YbPd2 [Fd-3m]; PBEsol (remark: doubtful: two programs disagree under PBEsol); density of states within about 0.2 eV of the Fermi level 4.915 states/eV per atom
TlVF8 [Amm2], +2% uniaxial strain along [001], other dimensions held; r2SCAN; energy relative to the unstrained cell 0.595 meV/atom; uniaxial stress, positive in tension 1.582 GPa
Mo2Co [No. 140], ε_[110] = -0.75%, uniaxial; EAM (force field); volume 14.3 Å³/atom
BaCuSeF [P4/nmm]; LDA; volume 19.1 Å³/atom